Computed values

formula	space group	system	functional	remark	⁷⁵As principal hyperfine coupling constant of smallest magnitude [MHz]	⁷⁵As principal hyperfine coupling constant of intermediate magnitude [MHz]	arsenic-75 hyperfine tensor eigenvalue with the largest absolute value [MHz]
zincblende gallium arsenide	F-43m, #216	sulfur–vacancy complex (S(As)–V(Ga)), charge 0, spin 1, about Cs symmetry, nucleus: As with 3 Ga at 2.44 to 2.46 Å, with the most spin, mean of 2 alike	HSE	the ground state is unsure; the isotropic part lacks core polarization; in a test radical the isotropic part was over 25% off the all-electron value	124	128	344